Relaxed structures from a DFT study of the reaction Rh(MeCp)(chd)* + O* → Rh(chd)* + cyclo[C(CH3)(O)CHCHCHCH]* on Rh(111) precovered with 7.6 O per nm²

They can include metastable forms and reference structures, such as a clean host or a free molecule. Learned potentials proposed many of the starting structures, and made any amorphous part.

A slab (O12Rh100), relaxed in rev-vdW-DF2 with the first 50 atoms held:
112
Lattice="13.4753 0 0 -6.7377 11.67 0 0 0 27.5" pbc="T T F"
Rh 0 1.556 6
Rh 2.695 1.556 6
Rh 5.39 1.556 6
Rh 8.085 1.556 6
Rh 10.78 1.556 6
Rh -1.347 3.89 6
Rh 1.348 3.89 6
Rh 4.043 3.89 6
Rh 6.738 3.89 6
Rh 9.433 3.89 6
Rh -2.695 6.224 6
Rh 0 6.224 6
Rh 2.695 6.224 6
Rh 5.39 6.224 6
Rh 8.085 6.224 6
Rh -4.043 8.558 6
Rh -1.347 8.558 6
Rh 1.348 8.558 6
Rh 4.043 8.558 6
Rh 6.738 8.558 6
Rh -5.39 10.892 6
Rh -2.695 10.892 6
Rh 0 10.892 6
Rh 2.695 10.892 6
Rh 5.39 10.892 6
Rh 1.348 0.778 8.2
Rh 4.043 0.778 8.2
Rh 6.738 0.778 8.2
Rh 9.433 0.778 8.2
Rh 12.128 0.778 8.2
Rh 0 3.112 8.2
Rh 2.695 3.112 8.2
Rh 5.39 3.112 8.2
Rh 8.085 3.112 8.2
Rh 10.78 3.112 8.2
Rh -1.347 5.446 8.2
Rh 1.348 5.446 8.2
Rh 4.043 5.446 8.2
Rh 6.738 5.446 8.2
Rh 9.433 5.446 8.2
Rh -2.695 7.78 8.2
Rh 0 7.78 8.2
Rh 2.695 7.78 8.2
Rh 5.39 7.78 8.2
Rh 8.085 7.78 8.2
Rh -4.043 10.114 8.2
Rh -1.347 10.114 8.2
Rh 1.348 10.114 8.2
Rh 4.043 10.114 8.2
Rh 6.738 10.114 8.2
Rh -2.702 9.331 10.329
Rh 2.693 0.014 10.354
Rh 5.396 -0.001 10.356
Rh 8.093 0.006 10.387
Rh 10.761 0.006 10.391
Rh 13.462 0.012 10.386
Rh 1.338 2.335 10.383
Rh 4.055 2.343 10.374
Rh 6.732 2.346 10.36
Rh 9.427 2.316 10.389
Rh 12.121 2.33 10.351
Rh -0.006 4.661 10.383
Rh 2.69 4.667 10.367
Rh 5.389 4.67 10.396
Rh 8.098 4.663 10.358
Rh 10.781 4.651 10.387
Rh -1.339 6.994 10.355
Rh 1.36 7.01 10.377
Rh 4.043 7.002 10.397
Rh 6.733 7 10.35
Rh 9.427 6.99 10.353
Rh 0.002 9.345 10.358
Rh 2.702 9.327 10.361
Rh 8.07 9.338 10.351
Rh 5.392 9.352 10.359
Rh -2.686 6.272 12.516
Rh -4.061 8.549 12.512
Rh -1.421 8.545 12.515
Rh -2.746 10.838 12.514
Rh -5.348 10.878 12.514
Rh 2.721 1.464 12.56
Rh 5.362 1.516 12.559
Rh 6.74 3.885 12.65
Rh 9.448 3.928 12.625
Rh -0.061 6.293 12.557
Rh 8.178 6.26 12.572
Rh 1.296 8.56 12.566
Rh 6.818 8.622 12.575
Rh -0.104 10.835 12.648
Rh 5.43 10.882 12.63
Rh 0.036 1.52 12.678
Rh 8.074 1.502 12.675
Rh 10.743 1.535 12.715
Rh 4.108 3.826 12.665
Rh -1.364 3.94 12.681
Rh 2.672 6.315 12.668
Rh 5.451 6.261 12.732
Rh 4.033 8.564 12.653
Rh 2.641 10.913 12.681
Rh 1.387 3.913 12.787
O 8.088 3.099 13.844
O 4.021 5.435 13.829
O 6.909 5.496 13.841
O 5.517 7.908 13.837
O 4.031 10.127 13.847
O 12.17 0.722 13.874
O 6.588 0.764 13.861
O 2.799 2.917 13.859
O -0.016 3.105 13.866
O 10.748 3.178 13.879
O 1.231 5.634 13.861
O 1.255 10.002 13.864
